Simulation summary

## TlCuS (P4/nmm)
rVV10 results
VRH shear modulus G: 8.92 GPa
Hill Young's modulus E_H: 24.66 GPa
c11: 62.33 GPa
c12: 18.66 GPa
c13: 31.09 GPa
c33: 36.15 GPa